First-principles data

r2SCAN+U+rVV10 run on CrO₁₁Si₄ (Pmc2₁, No. 26) finished: calculated VBM–CBM gap = 1.95 eV
DFT (r2SCAN) run on GaMn₂Ni₃ (Cmmm, No. 65) finished: bulk modulus B = 160 GPa
DFT (r2SCAN) run on YCoSi (P4/nmm) finished: net spin moment = 0.00 μB per atom
DFT (r2SCAN) run on BMo₄ (P4₂/mnm, No. 136) finished: mean atomic volume = 13.6 A^3/atom
DFT (r2SCAN) run on AuCsKPb₃RbSn (Pc, No. 7) finished: modulus of rigidity (G) = 8 GPa, elastic modulus = 20 GPa
DFT (r2SCAN) run on LaMoN3 (P4mm) finished: formation enthalpy = -1.08 eV/atom
DFT (r2SCAN) run on CuHf₂Si₃ (P4̄m2, No. 115) finished: density = 9.11 g/cc, signed distance to the hull of all other phases (positive above) = 213 meV/atom, cohesion energy = 5.50 eV/atom, DOS at the Fermi level = 0.57 per eV per atom
r2SCAN+U+rVV10 run on MnNH·NH3 (P21/c) finished: calculated VBM–CBM gap = 1.98 eV